Computed values

Task: estimate the HSE12 result for Si3GeC4 [Cm] (Cm order with 38% unlike pairs).
Answer: theoretical band gap 3.37 eV

Q: What does r2SCAN give for WN<sub>2</sub> (tungsten dinitride) [No. 166]?
A: The Debye temperature (elastic) is 368.4 K.

Task: estimate the TM result for CaYPd<sub>2</sub>As<sub>2</sub> [No. 164].
Answer: electronic density of states near the Fermi level (within about 0.2 eV) 0.357 states/eV per atom

Task: estimate the PBEsol result for Ba<sub>4</sub>BiO<sub>6</sub> [No. 167] (-2.4% biaxial strain in the (10-10) plane).
Answer: electronic density of states near the Fermi level (within about 0.4 eV) 0.235 states/eV per atom, E<sub>strain</sub> 9.882 meV per atom and mean in-plane normal stress in the tension-positive convention -3.690 GPa

Q: What does PBEsol give for Cr<sub>2</sub>BiTe<sub>6</sub> [No. 162] (spins ferromagnetic)?
A: The a-axis length is 7.098 Å, the c lattice constant is 5.646 Å, the density ρ is 7.270 g/cc and the average nearest-neighbor distance is 2.728 Å.

Task: estimate the r²SCAN+rVV10 result for InSnCrH<sub>6</sub> [No. 187].
Answer: frequency of the lowest Γ-point optical mode (negative values denote imaginary frequencies) -216.4 cm⁻¹

Task: estimate the vdW-DF2 result for WMnAs [No. 129] (remark: not the ground state).
Answer: electronic density of states near the Fermi level (within about 0.2 eV) 0.853 states/eV per atom, spin polarization near E<sub>F</sub> -4.45 %, maximum local spin moment 2.551 μB, magnetocrystalline anisotropy K per atom (K > 0 for an easy axis) -0.499 meV per atom, magnetocrystalline anisotropy energy per unit volume (positive values favor an easy axis) -5.265 MJ/m³ and element-resolved orbital moment for the most magnetic element 0.076 μB

Q: What does PET-OMat-S (machine-learned potential) give for Mg<sub>2</sub>Zn<sub>3</sub>S<sub>4</sub>Se [No. 119]?
A: The C44 is 30.53 GPa, the Poisson's ratio (Voigt–Reuss–Hill average) is 0.320, the longitudinal sound velocity v<sub>l</sub> (polycrystalline) is 5.217 km/s, the shear sound speed (polycrystalline) is 2.685 km/s and the Debye temperature (elastic) is 319.5 K.